Calculated properties

[HSE06-D3(BJ)//r2SCAN+rVV10 with a ωB97M-V cluster correction] OH-terminated amorphous SiO2 (4.1 OH nm⁻²), etch step (*O)2SiF2 + PF5(g) → (*O)SiF3 + *OPF4 (PF5 breaking the Si-O back bond; once the site has reacted with 1 HF), attack on the 1.59 Å bond of the Si with pre-reaction bonds to F (1.57, 1.58 Å) and O (1.59, 1.61 Å), in a cell of 1.45 nm² (remark: r2SCAN+rVV10 missed its lab check on barriers; one patch of a glass that a learned potential made; one site of one small amorphous model; the surface is metastable, as it has a lower form): E(TS) − E(adsorbed reactants) = 1.31 eV, saddle-point energy relative to the separated-reactant asymptote = 0.79 eV, backward barrier = 1.38 eV, overall energy barrier (largest rise from any state to a later one) = 1.31 eV
[RPBE//r2SCAN+rVV10] otherwise H-covered Si(001)-2×1, reaction Si2H5* + H* → SiH2* + SiH4(g) (elimination from an adsorbed fragment; the group's SiH3 leaves with the other site's H) at neighbouring atoms of two dimers in one row (Si-Si2H5 and Si-H), 2.36 nm² cell (remark: not checked against measurements): activation energy Ea = 2.68 eV, energy barrier of the reverse surface reaction, from adsorbed products = 1.57 eV